Simulation summary

| formula | symmetry | case | method | remark | ordinary weak-field Hall coefficient at 295 K (negative if electron-like) (field along a) [×10⁻¹⁰ m³/C] | ordinary weak-field Hall coefficient at 295 K (negative if electron-like) (field along b) [×10⁻¹⁰ m³/C] | ordinary weak-field Hall coefficient at 295 K (negative if electron-like) (field along c) [×10⁻¹⁰ m³/C] | ordinary weak-field Hall coefficient at 295 K (negative if electron-like) (averaged over directions) [×10⁻¹⁰ m³/C] |
|---|---|---|---|---|---|---|---|---|
| Sc₂Pt₃Si₂ | Pbam | r2SCAN-optimized geometry with lattice parameters c < a < b | LAK + Boltzmann transport with a constant mean free path | the same calculation in r2SCAN missed its lab check; the mean Hall coefficient's sign depends on the scattering that is assumed; so anisotropic that a polycrystal's value can lie far from the mean | 22.1 | -20.0 | -15.8 | -4.58 |